Computed values

CuSe₂O₅ (C2/c) | r2SCAN+D3(BJ) (remark: not the ground state) | E_f -0.78 eV per atom
Na2CaZnF6 (Fm-3m) | PET-MAD-S 1.6 (machine-learned potential) | cell volume per atom 14.6 Å3/atom
Ag₂O₃ (Fdd2), under uniaxial strain of -1.5% in the [001] direction | DFT-HSE06 | calculated electronic band gap 1.91 eV
Mg2CdZnTe4 (P-42m) | PBEsol+U | compression modulus 40 GPa
BaLaPd₂ (P4/mmm) | DFT-PBEsol (remark: without LO-TO splitting) | top zone-centre optical mode 131 cm-1
Na₂NiZnO₄ (P2/m) | HISS | softest optical mode frequency at q = 0 (negative if unstable) 130.2 cm-1
double perovskite Sr₂AlTaO₆ | SevenNet-l3i5 (machine-learned potential) | E_f -3.07 eV per atom
LaIrAl (P6̄2m) | SevenNet-0 (machine-learned potential) | cell volume per atom 21.1 Å3/atom
Ba₂CN₂O (R3̄m) | r2SCAN50 | calculated Eg^dir 6.956 eV
Ti₂SnO₆ (Ima2) | DFT-r2SCAN | softest optical mode frequency at q = 0 (negative if unstable) -39.49 cm-1
SrCaGe (F4̄3m) | DFT (LDA) | E_f -0.58 eV per atom
LiAgB₂Se₄ (I4̄), keeping the LiAgB₂S₄ lattice | DFT-PBEsol | softest optical mode frequency at q = 0 (negative if unstable) 21.16 cm-1
TiAuIn (P63/mmc) | DFT-PBEsol | average DOS within approximately ±0.2 eV of the Fermi level 0.937 states/eV per atom | isotropic shear modulus μ (Hill approximation) 46.14 GPa | VRH-averaged elastic modulus E 123.8 GPa | second-order elastic constant C11 217.0 GPa | second-order elastic constant C12 131.9 GPa | second-order elastic constant C13 72.65 GPa
AlSCl (C2/m) | r2SCAN+D3(BJ) | cell volume per atom 23.6 Å3/atom
Ba₂Sr₂P₂O (I4/mmm) | DFT-r2SCAN | softest optical mode frequency at q = 0 (negative if unstable) 55.32 cm-1
Li4AuI2Cl (P2/m) | MACE-MPA-0+D3(BJ) (machine-learned potential) | compression modulus 27 GPa
TaPdIn (Cmcm) | DFT-r2SCAN | E_f -0.20 eV per atom
InAl4P5 (R3m), -0.5% biaxial strain in the (0001) plane | GFN1-xTB (tight binding) | energy difference ΔE with respect to the unstrained lattice 0.498 meV per atom | mean biaxial stress (tension positive) -0.711 GPa
Cs2MoCl5 (P4/mmm) | DFT-HSE06 (remark: not the ground state) | calculated electronic band gap 1.97 eV
CaScPt₂Ga₂ (P3̄m1) | DFT-HSE06 | average DOS within approximately ±0.2 eV of the Fermi level 0.491 states/eV per atom
Bi₄SOSe₂Cl₄ (Cm), under uniaxial strain of +3% in the [001] direction | DD-RSH-CAM | calculated electronic band gap 2.38 eV
BaO (F4̄3m) | DFT (LDA) | total energy with respect to the P63mc structure -0.35 meV per atom
AlIn₃Si₂S₂ (C2) | DFT-r2SCAN | E_f -0.33 eV per atom
Mg2HgPb (Fm-3m) | BLYP (remark: without LO-TO splitting) | top zone-centre optical mode 145 cm-1
AgSc₂AsSe₂ (I4̄m2) | PET-OMat-S (machine-learned potential) | cell volume per atom 28.3 Å3/atom
SnSi₄Ge₂C (Pm) | DFT (LDA) | average DOS within approximately ±0.4 eV of the Fermi level 0.139 states/eV per atom
MnP-type PtGe, biaxially strained by -1.5% in the (001) plane | DFT-r2SCAN | average DOS within approximately ±0.2 eV of the Fermi level 0.254 states/eV per atom | energy difference ΔE with respect to the unstrained lattice 5.728 meV per atom | mean biaxial stress (tension positive) -3.697 GPa
LuScO₂BrCl (Pmm2) | r2SCAN+D3(BJ) | mass density 4.979 g/cm³ | mean nearest-neighbour distance 2.294 Å | a-axis length 3.589 Å | cell parameter along the b axis 4.012 Å | unit-cell parameter c 8.506 Å | avg. NN distance at the O site (4 neighbors) 2.159 Å
Hg₅S₃SeTe (R3m) | Stillinger-Weber (force field) | second-order elastic constant C44 18.15 GPa | Poisson's ratio from the Hill-averaged bulk and shear moduli 0.351 | longitudinal sound speed in the polycrystalline material 3.221 km/s | speed of sound (shear waves, polycrystal) 1.542 km/s | θD from elastic constants 171.7 K
BaPt₃ (R3̄m), under uniaxial strain of -4.5% in the [112̄0] direction | DFT-r2SCAN | unit-cell parameter c 16.32 Å | mass density 12.53 g/cm³ | mean nearest-neighbour distance 2.701 Å | smallest first-neighbour distance of platinum 2.591 Å | maximum distance from Pt to its first-shell neighbors 3.032 Å | strain averaged over the two transverse directions 0.925 %
SnGe3 (R-3m), +3% uniaxial strain along [11-20], other dimensions held | DFT-PBEsol | average DOS within approximately ±0.2 eV of the Fermi level 0.074 states/eV per atom | energy difference ΔE with respect to the unstrained lattice 7.396 meV per atom | tension-positive uniaxial stress 3.006 GPa
ZnBeSe₂ (I4̄2d), +4.5% shear, axes [110] and [001] | DFT-r2SCAN (remark: without LO-TO splitting) | top zone-centre optical mode 519 cm-1